Computed values

DFT (PBE) gives phosphorus incorporated on the sulfur sublattice (PS) in zinc chromium sulfide ZnCr$_{2}$S$_{4}$ in No. 141 (1 in every 16 substituted) (remark: doubtful: the moment doesn't fit the electron count, so bands are partly filled on this k-mesh) a net μ$_{spin}$ per cell of 22.89 μ_B and a maximum local spin moment of 2.678 μ_B.